DFT results

Y2GeMoO8 (I-4) was studied in GGA-PBEsol (remark: doubtful: the cell is unstable against strain in DFT), where its elastic tensor component C$_{11}$ equals 256.0 GPa, its elastic tensor component C$_{12}$ equals 138.4 GPa, its elastic tensor component C$_{13}$ equals 91.27 GPa, its elastic tensor component C$_{33}$ equals 227.6 GPa and its elastic tensor component C$_{44}$ equals 21.89 GPa.